Computed values

[r2SCAN] La2MgPtO6 (space group P21/c): La 5d PDOS per atom integrated over occupied states = 1.1, occupied La 5d band centre relative to the VBM = -3.36 eV, La 4f PDOS per atom integrated over occupied states = 0.2, occupied La 4f band centre relative to the VBM = -2.36 eV, Pt 5d PDOS per atom integrated over occupied states = 7.6, occupied Pt 5d band centre relative to the VBM = -3.75 eV
[r2SCAN] Li₄PdIrO₆ (space group C2, monoclinic): average partial charge on lithium by Bader partitioning = 0.91 e, average partial charge on palladium by Bader partitioning = 1.39 e, average partial charge on iridium by Bader partitioning = 1.76 e, average partial charge on oxygen by Bader partitioning = -1.13 e